Simulation summary

1L-PbO/1L-MoO3 by HSE06 with r²SCAN's spin-orbit shift (remark: unreliable, as it has next to no gap) → calculated bandgap of MoO3 3.04 eV, calculated bandgap of PbO 3.56 eV
Mg(OH)2 on WSSe by HSE06 with r²SCAN's spin-orbit shift → calculated bandgap of WSSe 1.90 eV, calculated bandgap of Mg(OH)2 4.69 eV
GaS on WTe2 by HSE06 with r²SCAN's spin-orbit shift → calculated bandgap of WTe2 1.14 eV, calculated bandgap of GaS 3.30 eV
CdBr2 on SnS by HSE06 with r²SCAN's spin-orbit shift → calculated bandgap of SnS 2.13 eV, calculated bandgap of CdBr2 4.38 eV
1L-MgCl2/1L-MoSi2N4 by HSE06 with r²SCAN's spin-orbit shift → calculated bandgap of MoSi2N4 2.40 eV, calculated bandgap of MgCl2 7.44 eV
1L-Mg(OH)2/1L-MoSeTe by HSE06 with r²SCAN's spin-orbit shift → calculated bandgap of MoSeTe 1.59 eV, calculated bandgap of Mg(OH)2 4.69 eV
1L-Bi2Te3/1L-BiOBr by HSE06 with r²SCAN's spin-orbit shift → calculated bandgap of BiOBr 3.08 eV
1L-PtSSe/1L-ZrSe2 by HSE06 with r²SCAN's spin-orbit shift → calculated bandgap of ZrSe2 1.08 eV, calculated bandgap of PtSSe 2.11 eV